BeCu2SiS4 (space group I-42m), ε_biax = +3% in the (100) plane, all other strains zero / PBEsol / lowest optical-branch frequency at the BZ center (negative for an imaginary mode) 99.82 cm-1
LaAuOS (space group Cmme) / HSE06 / calculated E_g 1.56 eV